First-principles data

Q: What does SG4 give for Ca$_{5}$MgS$_{6}$ (C2/m)?
A: The hole effective mass (harmonic mean over directions) is 0.487 m₀.